Computed values

Q: What does r²SCAN give for the 121Sb Mössbauer spectrum of SmCoSb3 [No. 57]?
A: The site-averaged isomer shift δIS (rel. to InSb) is -0.05 mm/s.

Q: What does r²SCAN give for the 121Sb Mössbauer spectrum of La2MnPt3Sb4 [No. 115]?
A: The site-averaged isomer shift δIS (rel. to InSb) is 0.97 mm/s.

Task: estimate the r²SCAN result for the 121Sb Mössbauer spectrum of U3VSb5 [No. 193].
Answer: site-averaged isomer shift δIS (rel. to InSb) 0.63 mm/s

Q: What does r²SCAN+rVV10 give for the 121Sb Mössbauer spectrum of Na2EuMgSb2 [No. 26]?
A: The site-averaged isomer shift δIS (rel. to InSb) is 1.37 mm/s.

Task: estimate the r²SCAN+rVV10 result for the 121Sb Mössbauer spectrum of stibnite (antimony sulfide).
Answer: site-averaged isomer shift δIS (rel. to InSb) -6.17 mm/s

Q: What does r²SCAN+rVV10 give for the 121Sb Mössbauer spectrum of La2BiSb4 [No. 115]?
A: The site-averaged isomer shift δIS (rel. to InSb) is -0.57 mm/s.

Q: What does r²SCAN+rVV10 give for the 121Sb Mössbauer spectrum of Sr3Pd4Sb4 [No. 71]?
A: The site-averaged isomer shift δIS (rel. to InSb) is 1.29 mm/s.

Q: What does r²SCAN give for the 121Sb Mössbauer spectrum of Ca3Rh2Sb3 [No. 63]?
A: The site-averaged isomer shift δIS (rel. to InSb) is 1.24 mm/s.